Simulation summary

an isolated neutral B–Nb atom pair (ΔE = E_pair − ΣE_atom, lowest electronic state identified) was studied in scalar-relativistic CCSD(T) (remark: not checked against measurements), where its E_int at R = 0.125 Å equals 9543.7 eV, its E_int at R = 0.15 Å equals 6890.9 eV, its E_int at R = 0.2 Å equals 4022.6 eV, its E_int at R = 0.25 Å equals 2613.8 eV, its E_int at R = 0.3 Å equals 1768.6 eV and its E_int at R = 0.35 Å equals 1216.5 eV. ML WS2 atop polar ML CuGaP2Se6 (2×2 on 1×1 supercell, polar layer strained to match, polarization pointing away from WS2, which sits on the Cu-free side) was studied in r2SCAN+rVV10 (remark: not checked against measurements), where its valence-band offset ΔEv (WS2 minus polar layer) equals 0.089 eV, its valence band maximum of WS2 relative to the vacuum level below the polar layer equals -5.537 eV, its energy of the WS2 conduction band minimum minus that of the polar layer equals 0.770 eV and its conduction band edge Ec of WS2 with respect to the vacuum level beneath the polar layer equals -3.607 eV.